Simulation summary

At the r²SCAN level, K5H3F2 in C2/m shows a computed minimum direct band gap of 4.527 eV. According to GGA-PBEsol, Mn2InGe in P4/mmm has an electronic density of states near the Fermi level (within about 0.2 eV) of 0.593 states/eV per atom, an average vF of 3.094 10⁵ m/s, a spin polarization around the Fermi energy of -18.46 %, a G_VRH of 63.86 GPa, a Young's modulus (Voigt–Reuss–Hill average) of 164.8 GPa and an elastic stiffness coefficient c11 of 236.9 GPa.